Simulation summary

tetragonal strontium titanium oxide (space group I4/mcm), Pt atom occupying a Ti lattice site (PtTi), charge +1, spin 1/2, about C1 symmetry, nucleus: Sr with 12 O at 2.64 to 2.86 Å, 3.38 Å from the atom with the most spin; HSE06 hybrid DFT (remark: some of the distortion may be the host's own; the isotropic part lacks core polarization); ⁸⁷Sr principal hyperfine coupling constant of smallest magnitude -0.44 MHz; ⁸⁷Sr hyperfine principal value A2 (ordered by magnitude) -0.53 MHz; ⁸⁷Sr hyperfine principal component Azz (largest in magnitude) -1.61 MHz